Calculated properties

Mn3Co3Ni2 (Immm) (under biaxial strain of +2% in the (100) plane) was studied in PET-OMat-S (machine-learned potential), where its volume equals 11.7 Å³ per atom.
Within PET-MAD-S 1.6 (machine-learned potential), Rb2AgBr7 (I4/mmm) is found to have a volume of 35.9 Å³ per atom.